Computed values

Y5MgAg6 (Immm) / r2SCAN meta-GGA / elastic constant (C44): 31.3 GPa / elastic constant (C55): 20.7 GPa / elastic constant (C66): 29.6 GPa
triclinic Li₅Fe₅Si₇O₂₄ (P1) / r2SCAN+U / elastic constant (C44): 30.1 GPa / elastic constant (C55): 28.5 GPa / elastic constant (C66): 15.2 GPa / elastic constant (C14): 2.8 GPa / elastic constant (C15): -3.2 GPa / elastic constant (C16): 2.9 GPa
Co2ZnB (C2/m) / r2SCAN meta-GGA / elastic constant (C11): 348 GPa / elastic constant (C12): 137 GPa / elastic constant (C13): 130 GPa / elastic constant (C22): 293 GPa / elastic constant (C23): 129 GPa / elastic constant (C33): 290 GPa
tetragonal Ca₃PdAg₂ (P4/mmm) / r2SCAN meta-GGA / elastic constant (C11): 75.2 GPa / elastic constant (C12): 30.9 GPa / elastic constant (C13): 33.6 GPa / elastic constant (C33): 67.2 GPa / elastic constant (C44): 22.5 GPa / elastic constant (C66): 21.8 GPa